Computed values

Crystal & System & Functional & Nearest-neighbour N_ads–Ru_surf distance [Å] & Longest intra-adsorbate C-N bond length [Å] & Internal N-N bond length of the adsorbate [Å] \\
\hline
(CH3)2NNH2 adsorbed on Ru(0001) already carrying 9.8 O adatoms per square nanometre & A = 1.02 nm² & rev-vdW-DF2 & 2.19 & 1.49 & 1.49 \\